{"compound": "Fe₃Mn₂Ni", "space_group": "C2/m, monoclinic", "system": "under 9 GPa pressure", "method": "AM05", "magnetic moment [Bohr magnetons per atom]": 0.07}